Computed values

At the optB86b-vdW level, hcp dysprosium (remark: 4f moments left out) shows a spin moment per Dy atom of 0.00 μB. Experimentally, it has an ordered moment of 10 μB (hcp, for Dy, approximate).